crystal	space group	system	theory	result
HfTiSSe3	-	freestanding sheet	hybrid DFT (HSE06)	computed widest gap in the density of states around EF 0.671 eV; computed highest occupied to lowest unoccupied eigenvalue gap 0.671 eV
HfTiSnSe3S3	Cm, No. 8	-	GAM	reciprocal of the direction-averaged inverse hole effective mass 0.397 m0